Calculated properties

[HSE06] Al2Ge2O7 in P21/c: theoretical minimum direct band gap = 5.46 eV, theoretical fundamental gap including spin–orbit effects = 5.46 eV